{"formula": "model 2 of an amorphous SiO2 film on amorphous InGaZnO4", "case": "In atom (bonded to 5 O at 2.07 to 2.48 Å and 1 N at 2.12 Å; bonded to the added N; 0.3 Å into the amorphous InGaZnO4 from the interface) at an O vacancy with added N (charge +1; 1.6 Å into the amorphous SiO2 from the interface) in a stack", "xc": "PBEsol ΔSCF on HSE06 geometries", "remark": "atoms' shifts narrowly missed their lab check; one small model of the interface", "core-level In 3d binding-energy shift (relative to the same atom without the defect) [eV]": 0.26, "initial-state part of the In 3d shift (relative to the same atom without the defect) [eV]": 0.37, "final-state (screening) part of the In 3d shift (relative to the same atom without the defect) [eV]": -0.11}